Computed values

[GGA-PBE] CoGe₂Ir (P2₁), (001) face, 9.6 Å thick film: theoretical band gap = 0.00 eV
[PBE+rVV10L] Ge5C (P-1): density of states within about 0.4 eV of the Fermi level = 0.110 states/eV per atom
[LDA] Ga₂InP₃ (I-4m2), neutral vacant indium site (Va_In), 30-atom simulation cell (remark: doubtful: the moment doesn't fit the electron count, so bands are partly filled on this k-mesh): net spin moment of the cell = 0.754 μB, largest spin moment on one atom = 0.115 μB
[PET-OMat-S (machine-learned potential)] Al₂As₃Ga₆In₄Sb₉ (Cm): longitudinal speed of sound in a polycrystal = 3.911 km/s, transverse speed of sound in a polycrystal = 2.215 km/s, elastic Debye temperature = 235.0 K
[HSE06+D3(BJ)] Ga₃InSe₄ (P3m1), zinc atom occupying an indium lattice site (Zn_In), on 1 of 4 sublattice sites: theoretical widest gap near the Fermi level = 1.020 eV, theoretical gap between filled and empty levels = 0.000 eV
[GGA-PBEsol] As₂BeGe (P3m1), (11-20) face, 5.7 Å thick film (remark: doubtful): density of states within about 0.2 eV of the Fermi level = 0.147 states/eV per atom
[GGA-PBEsol] InN₃ScY (C2/m), (100) face, 9.8 Å thick film: surface energy = 2.27 J/m²
[PBE+D4] HLi₄N (I4₁/a), (001) face, 4.9 Å thick film: theoretical band gap = 1.23 eV
[GGA-PBE] BiInSe₃, atomically thin sheet: theoretical widest gap near the Fermi level = 0.680 eV, theoretical gap between filled and empty levels = 0.680 eV
[rev-vdW-DF2] Mo₃S₄Se₄W (Pm), neutral vacant selenium site (Va_Se) (site 4 of 4), 24-atom simulation cell: mean outward shift of the defect site's first shell of neighbours = -0.061 Å, largest shift of a host atom = 0.089 Å
[HSE03] Te5Se7 (P1), neutral Te vacancy (site 2 of 5), 36-atom cell: theoretical widest gap near the Fermi level = 0.610 eV, theoretical gap between filled and empty levels = 0.610 eV
[r²SCAN] β-CeIr₂Si₂, neutral vacant silicon site (Va_Si) (4-fold site), 30-atom simulation cell: density of states within about 0.4 eV of the Fermi level = 0.831 states/eV per atom, spin polarisation near the Fermi level = 30.45 %, net spin moment of the cell = 3.993 μB, largest spin moment on one atom = 0.658 μB
[RPBE] AlCoCuTi (P4mm), (110) face, 9.9 Å thick film: theoretical band gap = 0.00 eV
[PET-MAD-S 1.6 (machine-learned potential)] HfN₅TiZr₃ (Imm2): volume = 11.6 Å³ per atom
[GGA-PBEsol] Ga₂MgSc₂ (P4/mbm), (100) face, 10.8 Å thick film: work function = 3.61 eV
[GGA-PBEsol] rutile O₂V (P4₂/mnm), (100) face, 4.5 Å thick film: mean distance to the nearest neighbour = 1.789 Å, distance between the film's outermost nuclei = 4.138 Å, shortest distance between two atoms = 1.786 Å
[GGA-PBEsol] AlCuSc₂ (P4/mmm) (remark: doubtful: it includes the strain energy of another functional's geometry): energy of mixing from ScCu and ScAl in the Pm-3m structure = 35.18 meV/atom
[RPBE] Al, film, in (10-10) orientation,, ~7 Å thick, outermost Al replaced by Ru: spin polarisation near the Fermi level = -10.03 %, largest spin moment on one atom = 0.187 μB
[PBE+D3] epsilon-In₂S₃, (10-11) face, 8.2 Å thick film (remark: doubtful: it includes the strain energy of another functional's geometry): surface energy = 0.25 J/m²
[r²SCAN] Na2PtC2 (P-3m1), neutral Na interstitial, 30-atom cell: largest shift of a host atom = 0.433 Å
[PET-OMat-S (machine-learned potential)] MnRuP2 (P21/m), (001) surface, 6.0 Å film: surface energy = 1.82 J/m²
[GGA-PBE] Sb₂SiZn (R3m), (11-20) face, 4.3 Å thick film: theoretical smallest direct gap = 0.702 eV
[GGA-PBEsol] CdHgS₂ (P6₃mc): volume = 25.2 Å³ per atom
[r²SCAN] SiGe7 (P3m1), Sb substituting for Ge (site 5 of 7), 1 in 28: theoretical widest gap near the Fermi level = 0.217 eV, theoretical gap between filled and empty levels = 0.000 eV
[PBE+D3(BJ)] ZnCd3O4 (P-43m), neutral O vacancy, 32-atom cell, from the pure elements (remark: doubtful: it includes the strain energy of another functional's geometry): formation energy = 3.01 eV
[PET-OMAD-S (machine-learned potential)] Al₅CuMoW (P4/mmm), neutral antisite copper on the tungsten sublattice (Cu_W), 32 atoms per supercell, pure elements as reference: formation energy = 0.21 eV
[PET-OMAD-S (machine-learned potential)] AsGa₃P₂ (P4mm): formation energy = -0.07 eV per atom
[GGA-PBEsol] Ge2Si (C2/c), (001) surface, 16.2 Å film, hydrogen-capped: ionization potential = 4.44 eV
[r²SCAN] Nb₆PbSn (Pm-3): theoretical band gap = 0.00 eV
[GGA-PBE] CoO₂Sr (P3₁21): density of states within about 0.4 eV of the Fermi level = 0.551 states/eV per atom, spin polarisation near the Fermi level = -67.30 %, largest spin moment on one atom = 2.378 μB
[GGA-PBEsol] Al₃Ni (R-3m), (11-20) face, 8.6 Å thick film: work function = 3.98 eV
[HSE03] Al₄As₃Sb (Pmm2): theoretical band gap = 1.35 eV